Compound; Symmetry; System; Theory; Remark; Result
AgCu4Zn5; P4/mmm; (110) face, 4.0 Å film; PBEsol; -; workfunction 4.48 eV
ZnVO3; Cmcm; (010) face, 10.2 Å film; HSEsol; -; valence band maximum below the vacuum level 7.04 eV
Li5CuO4; P-1; (100) face, 13.2 Å film; r²SCAN-L; doubtful: it includes the strain energy of another functional's geometry; E_surf 0.66 J/m2
SrRuGe3; I4mm; -; MACE-MPA-0 (machine-learned potential); -; "G_Hill 30.00 GPa; Hill-averaged Young's modulus 79.71 GPa; second-order elastic constant C11 105.0 GPa; second-order elastic constant C12 46.41 GPa; second-order elastic constant C13 65.84 GPa; second-order elastic constant C33 155.2 GPa"
TiCoP; Pnma; (010) face, 7.0 Å film; PBEsol+DMFT; -; "maximum dynamically screened moment of a d shell in the paramagnetic state 0.252 Bohr magnetons; largest instantaneous d-shell magnetic moment 1.608 Bohr magnetons; quasiparticle mass enhancement 1/Z 1.330"
MgZnS2; I-42d; (110) surface, 7.8 Å film; HSE06; -; CBM depth below vacuum 2.97 eV
LaSc2Rh9; C2/m; -; PBEsol; -; shortest interatomic distance 2.553 Å
Pt2ZnAu; C2/c; -; r2SCAN; -; formation energy from the elements -0.23 eV per atom